## zinc-blende InP [F-43m], vacancy of P next to interstitial H, charge +2, atom: In with 1 H at 1.86 Å and 3 P at 2.56 Å, 1.9 Å from the defect
DFT (r2SCAN) results
ground-state Bader charge of In: 0.84 e
change in In Bader charge relative to the perfect crystal: 0.02 e

## amorphous InGaZnO4 with 6.9 OH per nm², surface In atom (bonded to 4 O, and to 2 F of the adsorbate; 1.3 Å below the adsorbate-free surface's top heavy atom) beside intact adsorbed MoF6, coverage 0.86 per nm²
r²SCAN on r²SCAN+rVV10 geometries results
remark: one small patch, and a learned potential made the glass; the surface is metastable, as it has a lower form; at best metastable, as a reacted form is lower; a bond of the surface opens
ground-state Bader charge of In: 2.02 e
final-state Bader charge of In, including the core-hole charge: 2.48 e

## bixbyite indium sesquioxide [Ia3̄], complex formed by interstitial H and interstitial F (Hᵢ–Fᵢ), charge 0, atom: In with 5 O at 2.11 to 2.21 Å and 1 F at 2.14 Å, 2.1 Å from the defect
DFT (r2SCAN) results
ground-state Bader charge of In: 1.96 e
change in In Bader charge relative to the perfect crystal: 0.03 e